Calculated properties

According to r2SCAN shifted to the HSE06 gap, AgCd₂O₈P₂ [P1̄, No. 2] has a zero-frequency electronic refractive index of 1.86, an electronic dielectric constant of 3.46, a real part of the complex refractive index at 589 nm of 2.00, a birefringence in the long-wavelength limit of 0.260, an optical anisotropy Δn (589 nm) of 0.393 and a direct absorption onset at α = 1 μm⁻¹ of 2.27 eV.

According to r2SCAN+rVV10, S₄TaW [Amm2, No. 38] has a CIE L* of 62, an a* of -4, a colour coordinate b* of -6 and a CIE 1976 a,b chroma of 7.

According to HSE06 hybrid DFT, Cs₂F₈Sb [C2/m, No. 12] has a theoretical smallest valence-to-conduction band separation at the same k-point of 4.38 eV and a theoretical SOC-corrected band gap of 4.38 eV.

According to r2SCAN+rVV10, BaO₃Sn₂ [C2/m, No. 12] has a theoretical smallest valence-to-conduction band separation at the same k-point of 0.39 eV and a theoretical SOC-corrected band gap of 0.36 eV.

At the r2SCAN+rVV10 level, HgLi₂SiTe₄ [I4̄2m, No. 121] shows a mean atomic volume of 29.9 Å³/atom.

At the r2SCAN+U level, CeCrO₆Sb [P3̄1c, No. 163] shows a mean atomic volume of 12.5 Å³/atom.

According to HSE06 hybrid DFT, Ni6SnTeSe [I4mm] has a max. abs. magnetic moment per Ni atom (within atomic spheres) of 0.83 Bohr magnetons.

At the r2SCAN meta-GGA level, La₄PdSn₈ [Pmm2, No. 25] shows a modulus of rigidity (G) of 32.6 GPa, a Young's modulus (Y) of 82.3 GPa, a lateral contraction ratio ν of 0.26, a density of 7.17 g/cm^3, an incompressibility K of 56.0 GPa and an A^U of 0.79.